1. NiAu2Cu in No. 47: WC density of states within about 0.2 eV of the Fermi level 0.518 states/eV per atom, mean Fermi velocity 5.222 10⁵ m/s
2. LaBiO2S in No. 11: r²SCAN+D4 mean electronic relative permittivity 5.923, long-wavelength refractive index (mean over directions) 2.434
3. RbYSe2 in No. 166, on the lattice of RbScSe2: DD-PBE0 computed smallest direct gap 3.442 eV
4. 3R-MoS2 in No. 160, +3% uniaxial strain along [0001], other dimensions held: HSE06+D3(BJ) computed band gap 1.57 eV
5. Sr2AuP in No. 225: DFT-r2SCAN (remark: without LO-TO splitting) top optical phonon 152 cm⁻¹
6. MoNbCN in No. 11: DFT-r2SCAN volume 10.9 Å³ per atom
7. La2AsTe in R-3m, +1% biaxial strain in the (11-20) plane, other dimensions held: DFT-HSE06 computed band gap 0.00 eV
8. Sr3Y2Ag2O5Se2 in No. 139: DFT-r2SCAN energy of formation -2.54 eV per atom